DFT results

Formula, Space group, Case, lab value, Method, Remark, Result
3C-silicon carbide, -, -, band gap 2.39 eV (3C), PBEsol, -, computed Eg 1.25 eV
CuAu-ordered AlGaN2, -, -, -, PET-OMAD-S (machine-learned potential), without LO-TO splitting, top zone-centre optical mode 678 cm-1
Ga3P2As, #44, -, -, PET-MAD-S 1.6 (machine-learned potential), -, ΔEf -0.49 eV per atom
Zr2HfO6, #164, -, -, r2SCAN, -, ΔEf -3.70 eV per atom
Ce2Pt2CdPb, #8, -, -, PBE, "doubtful: the average over energy may be far from the value at the Fermi level itself, and can even change the other way", average DOS within approximately ±0.2 eV of the Fermi level 2.249 states/eV per atom; spin polarization near the Fermi level 64.41 %
RbVMnO6, #74, ε_biax = +2.25% in the (100) plane, -, r2SCAN, -, computed Eg 0.00 eV
PbSi3C4, #215, -, -, HSE06, doubtful: it includes the strain energy of another functional's geometry, energy relative to the ordered Amm2 structure -33.03 meV/atom
RuCoSi2, #4, ε_biax = -3% in the (001) plane, -, PBEsol, -, average volume per atom 11.5 Å³/atom